Computed values

DFT-r2SCAN predicts that Ni2OCl2 in I41/amd has an E_f of -0.84 eV atom⁻¹.
mBJ predicts that CuAgTlAlS₄ in I4̄, #82 has a hole effective mass m_h* harmonically averaged over directions of 0.977 mₑ.